Computed values

Task: estimate the r2SCAN result for amorphous Fe–Co–B–C (52 at.% Fe, 15 at.% Co, 25 at.% B and 8 at.% C) (remark: a learned potential made the glass).
Answer: density 7.264 g/cc, average coordination number 11.505, average bond length 2.372 Å and formation energy 0.063 eV atom⁻¹

Q: What does r²SCAN+rVV10 give for amorphous Zr-Al-Hf-Y-O-N (cation ratio Zr:Al:Hf:Y = 47:31:11:11, N/(N+O) = 0.12) (remark: a learned potential made the glass; this method failed its lab check; its conductivities tend to be low)?
A: The κ_AF at 600 K is 1.18 W/(m·K).